DFT results

| crystal | symmetry | system | functional | rise of the most magnetic element's moment at the face [μB] |
|---|---|---|---|---|
| HfTaMn2Co4Sb4 | I-4, no. 82 | face: (1 1 0) | the study of a magnetic slab (r2SCAN) | 0.05 |
| Li2AgMn2SiTe6 | C2 | - | the study of a magnetic slab (r2SCAN) | 0.03 |
| inverse Heusler Mn2CoSi | F-43m, no. 216 | - | the study of a magnetic slab (r2SCAN) | 1.32 |
| niobium manganese cobalt antimonide (NbMnCo2Sb2) | I-42d, no. 122 | - | the study of a magnetic slab (r2SCAN) | -0.04 |
| copper manganese selenide (CuMnSe2) | I-42d, no. 122 | - | the study of a magnetic slab (r2SCAN) | -0.15 |
| Heusler Co2MnSi | Fm-3m, no. 225 | - | the study of a magnetic slab (r2SCAN) | 0.53 |